Computed values

bare Mo(110) surface, ordered monolayer of the thiol C12H23F3S (R-SH → RS* + ½ H2, R = 12,12,12-trifluorododecyl) by rev-vdW-DF2 (remark: this kind of calculation missed its lab check) -> packing density with the lowest energy per molecule (out of 3.58, 4.09 and 4.77) 3.58 molecules/nm²
normal Ga-O bond near the interface of a-HfO<sub>2</sub> on a-InGa<sub>3</sub>Zn<sub>2</sub>O<sub>8</sub>, 1.6 Å into the amorphous InGa3Zn2O8 from interface 2, total charge 0, reaction: among the atoms of Ga-O + H2, a step that breaks Ga-O, In-O, In-O, Hf-O, Hf-H and H-H and forms In-H, O-Hf and O-H by RPBE + transition-state theory with a kT/h prefactor (remark: one path at one site in one model; a more direct path may be much lower; the reactants have a lower arrangement; not checked against measurements) -> log10 of the zero-point-corrected forward rate per second (at 125 °C) -2.9, log10 of the zero-point-corrected forward rate per second (at 400 °C) 3.8
a 2-atom Co cluster on TiN(111), with a full layer of O in the places of the next N, unreacted with the surface by RPBE (remark: the same calculation in r2SCAN+rVV10 missed its lab check; its magnetic state differs between methods; an idealized termination) -> energy of the heaped or upright form less the flat-lying form 0.04 eV
diamond cubic Si (Fd-3m), Bi on Si's site next to interstitial N, charge +1, Cs symmetry, atom: the defect's N, with 3 Si as neighbours by DFT (r2SCAN) -> single-atom (Einstein) wavenumber (stiffest axis, with all other atoms held) 846 cm-1, single-atom (Einstein) wavenumber (middle axis, with all other atoms held) 665 cm-1, single-atom (Einstein) wavenumber (softest axis, with all other atoms held) 252 cm-1
Zr on the Ti site at the 180° ferroelectric domain wall on the (110) plane in tetragonal PbTiO<sub>3</sub>, pseudomorphic to SrTiO<sub>3</sub>, q = 0, defect coordinates (0.5, 0.5, 0.5) referred to the non-polar parent structure, defect coverage of one per 91 Å² of wall by r²SCAN+rVV10 (remark: not checked against measurements) -> barrier for the wall to step through the defect (easier direction) 0.113 eV, barrier for the wall to step through the defect (harder direction) 0.113 eV, highest overall climb for the wall to pass the defect (easier direction) 0.428 eV, highest overall climb for the wall to pass the defect (harder direction) 0.428 eV, barrier for the same area of wall without the defect 0.339 eV
InGaZnO<sub>4</sub> quenched into the amorphous state at 270 K ps⁻¹, O atom (bonded to 2 Ga and 1 Zn; 3.45 Å from the defect) at an O vacancy holding one H (charge +1; as H on metal; the missing O was bonded to 2 In, 1 Ga and 1 Zn; nearest metals Ga at 1.8 Å, In at 2.2 Å, In at 2.3 Å, Zn at 2.4 Å and In at 3.6 Å) by LAK on r²SCAN geometries (remark: such values missed their lab check; a learned potential made the glass) -> quadrupole coupling C_Q of ¹⁷O 5.01 MHz
amorphous Si<sub>3</sub>N<sub>4</sub> surface with 4.3 NH<sub>2</sub> nm⁻² and 4.3 NH nm⁻², reaction [C5H7O2]* + Hf(MeCp)2Me2 → Me* + [C5H7O2]Hf(MeCp)2Me (Hf(MeCp)2Me2 = dimethylbis(methylcyclopentadienyl)hafnium) at a full inhibitor layer of acetylacetone (enol) (bound by Hacac + NH2* → C5H7O2* + NH3; 3.4 per nm²), less one molecule per cell,, 1.16 nm² supercell by ωB97M-V//r²SCAN+rVV10 (remark: not checked against measurements; from a constrained structure, not a true saddle; its edge-sharing tetrahedra may be unusually reactive; one patch of a glass that a learned potential made; the slab has a lower form) -> transition-state energy (relative to the separated reactants) 3.19 eV, activation barrier (from the adsorbed state) 4.24 eV
atomic O adsorbed on α-cristobalite SiO2(101) with 4.9 Si-H per nm², coverage 0.61 per nm² by r²SCAN+rVV10 (remark: at best metastable, as a reacted form is lower in r2SCAN+rVV10; a bond of the surface opens) -> shortest bond from adsorbate O to surface Si 1.67 Å, shortest bond from adsorbate O to surface O 1.49 Å
rhombohedral YOF (R-3m), B on O's site by DFT (r2SCAN) (remark: this charge state isn't settled) -> distance from the B atom to its nearest neighbour, Y (charge -3) 2.23 Å, displacement of the B atom from the lattice site (charge -3) 0.05 Å
D513 Ni2Al3(11-20) / 7.4 Cl atoms per nm² / D513 Ni2Al3(11-20) junction, stacking from bottom to top, close-packed rows parallel by PBEsol + Landauer transport (remark: the same calculation in r2SCAN missed its lab check on sharp joins of pure metals; an idealized interface; a lower structure may exist) -> specific resistance 3.42 fΩ m², mean electron reflection probability 67.0 %, Landauer conductance per area 0.1956 ×10¹⁵ S/m²
bcc Mo(110) / bcc W(110) junction, the lowest in energy of 3 small samples, listed from the bottom up, strained by up to 0.3%, close-packed rows parallel, with about 25% of the atoms exchanged at random between the two interfacial planes by RPBE (remark: the same calculation in r2SCAN missed its lab check; the mixing is imposed, and needn't be stable) -> work of adhesion (between the lower Mo and the upper W, including the energy of unmixing) 5.78 J/m²
Ni(cyclo[CCHCHCHCH])(CH2CHCH2) adsorbed on Al/Ni-terminated NiAl(110) precovered with 12.8 Al per nm², surface cell area 0.94 nm² by rev-vdW-DF2 (remark: this method missed its lab check on clean surfaces; the surface itself rearranges; an adsorbed state may be short-lived) -> formation energy (against Ni(s), CH4(g) and H2(g)) 7.95 eV, change in adsorption energy from the clean surface (positive if weaker) -0.74 eV
bare Cu(111), reaction Hf(NMe2)4 → C8H23HfN4* + H* (by C-H scission; Hf(NMe2)4 = tetrakis(dimethylamido)hafnium) at a full inhibitor layer of 1-hexyne (bound by BuCCH → C6H9* + ½ H2; 6.1 per nm²), less one molecule per cell,, 1.48 nm² cell, gas at 10 Pa by transition-state theory on rev-vdW-DF2//r²SCAN+rVV10 (remark: not checked against measurements; a surface atom is drawn up, over an unknown barrier; from a constrained structure, not a true saddle; the final products' energy is unknown; with estimated vibrations) -> log10 of the net rate per site in s⁻¹, ignoring competing reactions (150 °C) -43.3, log10 of the net rate per site in s⁻¹, ignoring competing reactions (250 °C) -36.1, log10 of the net rate per site in s⁻¹, ignoring competing reactions (350 °C) -31.1
(2×1)-reconstructed Ge(100) carrying one Cl on every dimer atom, etch step (*Ge)GeCl3 → *GeCl + GeCl2(g) (GeCl2 leaving; once the site has reacted with 2 HCl), 1.28 nm² surface cell by HSE06-D3(BJ)//r²SCAN+rVV10 with a CCSD(T) cluster correction (remark: not checked against measurements; includes the strain of a crowded layer) -> reaction energy (to the adsorbed products, before desorption) 0.15 eV
amorphous oxide with a metal composition of In:Ga:Zn = 1:3:6, Zn atom (bonded to 3 O; to 4 O without the defect; 2.89 Å from the defect) at interstitial H (charge +1; as a hydroxyl; nearest metals Zn at 2.4 Å, Zn at 2.5 Å, Zn at 2.6 Å, Zn at 2.8 Å and Zn at 2.9 Å) by LAK on r²SCAN geometries (remark: such values missed their lab check; a learned potential made the glass; includes a lasting rearrangement of the glass) -> quadrupole coupling C_Q of ⁶⁷Zn 55.4 MHz
freestanding HfO<sub>2</sub> membrane with (011) faces and 8 cation layers, derived from the polar oIII polymorph (Pca2_1), polar c axis, 2 O replaced with F (2 F per O) on each face of a 37 Å² surface cell by one-shot HSE06 on r²SCAN+rVV10 orbitals and geometries (remark: not checked against measurements; the k-mesh can miss a band edge) -> ionisation energy (polarization's positive face) 8.82 eV, ionisation energy (polarization's negative face) 10.76 eV, electron affinity (polarization's positive face) 3.98 eV, electron affinity (polarization's negative face) 5.93 eV, calculated band gap (counting any surface states) 4.83 eV
gas-phase dissociative ionization e⁻ + Mo(CO)3(CNMe) → Mo(CO)2(CNMe)⁺ + CO + 2 e⁻, CNMe: methyl isocyanide by PBE0-D3(BJ)//ωB97X-D3(BJ) (remark: not checked against measurements; a ground state's spin is unsure) -> thermochemical threshold energy at 0 K 8.85 eV
H-terminated Si<sub>0.5</sub>Ge<sub>0.5</sub>(100)-(2×1) with one H per dimer atom, etch step (*Ge)(*GeH)(*Si)SiH + F2(g) → (*GeH)(*Si)SiHF + *GeF (F2 breaking the Si-Ge back bond), Si site, nearest neighbors before the step: H 1.49 Å, Si 2.36 Å, Ge 2.40 Å, Ge 2.45 Å, bond broken: 2.40 Å, cell area: 1.22 nm² by r²SCAN+rVV10 (remark: one random arrangement of the alloy) -> zero-point correction to the reaction energy (from the separated reactants to the product) 0.07 eV
amorphous oxide with a metal composition of In:Ga:Zn = 3:1:1, In atom (neighbours O at 2.03, 2.15, 2.16, 2.16, 2.38 and 2.55 Å; nearest metal Zn at 3.00 Å; 2.77 Å from the defect) at interstitial H (charge +1; as a hydroxyl; nearest metals In at 2.6 Å, In at 2.6 Å, In at 2.8 Å, In at 2.9 Å and In at 3.1 Å) by LAK ΔSCF on r²SCAN geometries (remark: not checked against measurements; a learned potential made the glass; without the cell's charged background, about 0.2 eV higher per unit of positive charge) -> core-level In 3d binding-energy shift (relative to its element's mean in the defect-free film) 0.06 eV
α-gallium mononitride, Ni<sub>Ga</sub>, total magnetic moment 3 μB for q = 0 and 2 μB for q = -1 by HSE06 + one-dimensional multiphonon theory (remark: other routes probably dominate; such values missed their lab check badly, and real capture can be far faster) -> direct multiphonon capture cross-section at 300 K (hole capture at charge -1) 4e-18 cm², direct multiphonon capture cross-section at 150 K (hole capture at charge -1) 3.1e-18 cm², direct multiphonon capture cross-section at 450 K (hole capture at charge -1) 9.9e-18 cm², direct multiphonon capture coefficient at 300 K (hole capture at charge -1) 4.1e-11 cm³/s, activation energy of the capture cross-section near 300 K (hole capture at charge -1) 0.04 eV
2H-MoS2 (P63/mmc), Cu on Mo's site by hybrid DFT (HSE06) (remark: a less sure level; less sure for a partly filled d or f shell; this method missed its lab check) -> transition level above valence band (0/-1) 0.41 eV, transition level below conduction band (0/-1) 1.04 eV, transition level above valence band (-1/-2) 1.10 eV, transition level below conduction band (-1/-2) 0.35 eV
adsorbed Sb atom on suspended single-layer penta-PdSe<sub>2</sub> by dielectric-dependent range-separated hybrid r²SCAN (remark: such values missed their lab check) -> transition level above valence band (+1/0) 0.84 eV, transition level below conduction band (+1/0) 1.96 eV, transition level relative to the vacuum level (+1/0) -5.46 eV, transition level above valence band (0/-1) 2.00 eV, transition level below conduction band (0/-1) 0.80 eV, transition level relative to the vacuum level (0/-1) -4.29 eV
ionizing electron–TeO(OH) collision in the gas phase that yields the TeO cation, a neutral OH fragment and 2 free electrons by r²SCAN-D4//ωB97X-D3(BJ) (remark: not checked against measurements) -> thermochemical threshold energy at 0 K 12.13 eV
subsurface B interstitial at the Si-terminated (112) surface of tetragonal MoSi<sub>2</sub>, B in its lowest-energy position at depths up to 2.15 Å, 1.2 atoms nm⁻² by rev-vdW-DF2 -> vibrational frequency of B in the fixed host (lowest of three modes) 401 cm⁻¹, vibrational frequency of B in the fixed host (middle of three modes) 587 cm⁻¹, vibrational frequency of B in the fixed host (highest of three modes) 628 cm⁻¹
gas-phase reaction Nb(NtBu)(OiPr)3 → Nb(NtBu)H(OiPr)2 + Me2CO by ωB97M(2)//PBE0-D3(BJ) (remark: not checked against measurements) -> reaction enthalpy at 298 K 196.2 kJ/mol
gas-phase reaction Al(dmap)Cl2 → Al(dmap)Cl + Cl, dmap: 1-dimethylamino-2-propoxide by ωB97M(2)//PBE0-D3(BJ) (remark: not checked against measurements) -> reaction enthalpy at 298 K 525.5 kJ/mol
*CH<sub>3</sub>NCH → *CH<sub>3</sub>N + *CH on the Al-terminated (100) facet of RuAl by r²SCAN+rVV10//rev-vdW-DF2 (remark: the same calculation in rev-vdW-DF2 missed its lab check) -> activation barrier from the adsorbed reactant 1.51 eV
tetragonal zirconium(IV) oxide (P4<sub>2</sub>/nmc), Sr<sub>Zr</sub> by hybrid DFT (HSE06) (remark: a further charge may be stable) -> highest stable charge 0.00 e, lowest stable charge -2 e
unsupported (0001) nanosheet of 6 cation layers taken from the wurtzite polymorph of AlN (P6_3mc), 2×2 supercell, 4 NH<sub>2</sub>⁻ adsorbed on the positive surface and as many H⁺ on the negative surface per 33 Å² cell by r²SCAN+rVV10 (remark: not checked against measurements) -> mean bond length of NH bound to 3 cations (at the polarization's negative face) 1.89 Å, mean Bader charge of NH bound to 3 cations (at the polarization's negative face) -1.75 e
Li4Ba3Bi4 (Immm), r2SCAN structure, axes a < b < c by LAK + Boltzmann transport with a constant relaxation time (remark: the same calculation in r2SCAN missed its lab check on Hall coefficients for a constant mean free path; without dispersion, so weakly bound layers or chains may lie too far apart; so anisotropic that a polycrystal's value can lie far from the mean) -> ordinary weak-field Hall coefficient at 295 K (negative if electron-like) (field along a) 26.9 ×10⁻¹⁰ m³/C, ordinary weak-field Hall coefficient at 295 K (negative if electron-like) (field along b) 168 ×10⁻¹⁰ m³/C, ordinary weak-field Hall coefficient at 295 K (negative if electron-like) (field along c) 24.5 ×10⁻¹⁰ m³/C, ordinary weak-field Hall coefficient at 295 K (negative if electron-like) (averaged over directions) 73.1 ×10⁻¹⁰ m³/C
SiH<sub>3</sub>Br* → SiH<sub>2</sub>Br* + H* on the Si-terminated NbSi<sub>2</sub>(10-12) surface by RPBE//rev-vdW-DF2 (remark: not checked against measurements) -> reaction energy (each species adsorbed separately) -0.47 eV
the reaction Ta(HN(CH3)2)(N(CH3)2)(NH2)* → Ta(N(CH3)2)(NH2)* + HN(CH3)2* on N-terminated ε-TaN(10-11) by RPBE//rev-vdW-DF2 -> activation barrier from the adsorbed reactant 0.33 eV